DFT results

| compound | symmetry | functional | result |
|---|---|---|---|
| C2MgSc4Te | P-6m2 | r²SCAN | product of resistivity and electron mean free path along the least favourable axis 640 ×10⁻¹⁶ Ω m² |
| InMg6Pd5 | Immm | r²SCAN | avg. Bader vol. (Mg) 5.7 Å3; avg. Bader vol. (Pd) 27.6 Å3; avg. Bader vol. (In) 27.1 Å3 |
| K2La2S6Sn | C2/m | r2SCAN+rVV10 | me*[010] 0.63 m0; conduction-band effective mass at 2° from the a axis 0.65 m0; electron effective mass me* at 2° from the (001) normal 8.2 m0 |
| Br2Cl6Ga2Mg | P-3 | r2SCAN+rVV10 | Ga–Cl nearest-neighbor distance 2.23 Å; Ga–Br nearest-neighbor distance 2.25 Å; Mg–Cl nearest-neighbor distance 2.51 Å |
| CaLa4Y2 | R-3m | r²SCAN | d ln M/d ln V 1.04; bulk modulus under hydrostatic loading 25.5 GPa |
| CoCu3S4 | P-43m | r²SCAN | formation enthalpy -0.3 eV atom⁻¹ |
| K5O10V3 | P41212 | r²SCAN | average partial charge on potassium by Bader partitioning 0.87 e; average partial charge on vanadium by Bader partitioning 2.23 e; average partial charge on oxygen by Bader partitioning -1.10 e |
| Bi4Ca2In | I4/mmm | r2SCAN+rVV10 | average partial charge on calcium by Bader partitioning 1.38 e; average partial charge on indium by Bader partitioning -0.10 e; average partial charge on bismuth by Bader partitioning -0.66 e |
| Zr2GeSb | R-3m | r²SCAN | volume 23 Å3/atom |
| Cs2RbAl3F12 | R-3m | r²SCAN | volume 15 Å3/atom |
| Co2GaZr2 | Immm | r²SCAN | magnetic moment per atom 0.3 Bohr magnetons per atom |
| As4Co2HfPd2Zr2 | Pm | r²SCAN | avg. Bader vol. (Hf) 13.6 Å3; avg. Bader vol. (Zr) 14.0 Å3; avg. Bader vol. (Co) 12.7 Å3; avg. Bader vol. (Pd) 18.6 Å3; avg. Bader vol. (As) 20.6 Å3 |
| Al2Au8Ti | C2/m | r²SCAN | N(EF) 0.32 per eV per atom |
| Au2BaZn6 | P4/mmm | r²SCAN | electronic density of states N(EF) with SO coupling 0.33 per eV per atom |
| Al13La16 | P-62m | r²SCAN | magnetic moment per atom 0.0 Bohr magnetons per atom |
| Ca7In10 | R-3m | r²SCAN | N(EF) 0.41 per eV per atom |
| Fe2GaO4 | C2/c | r2SCAN+U | average partial charge on iron by Bader partitioning 1.71 e; average partial charge on gallium by Bader partitioning 1.93 e; average partial charge on oxygen by Bader partitioning -1.34 e |
| AgCl6LiPu | P-31c | r2SCAN+rVV10 shifted to the HSE06 gap | refractive index extrapolated to infinite wavelength 2.02; electronic contribution to the dielectric constant 4.07; n at 589 nm 2.28; optical anisotropy Δn in the long-wavelength limit 0.067; birefringence at 589 nm 0.219; optical absorption edge at 1 μm⁻¹ (direct transitions only) 1.99 eV |
| Hf2Mo3Si | P63/mmc | r²SCAN | electronic density of states N(EF) with SO coupling 0.70 per eV per atom |
| AlPtSr | P213 | r²SCAN | volume 25 Å3/atom |
| NbPtRh2 | P4/mmm | r²SCAN | interband imaginary permittivity ε″ at 3 eV 40; interband imaginary permittivity ε″ at 5 eV 8.0 |
| MnAu3 | I4/mmm | r²SCAN | electronic density of states N(EF) with SO coupling 0.36 per eV per atom |
| Y5Zr | Cmmm | r²SCAN | formation enthalpy 0.1 eV atom⁻¹ |
| AuNb2Ti | P4/mmm | r²SCAN | formation enthalpy -0.1 eV atom⁻¹ |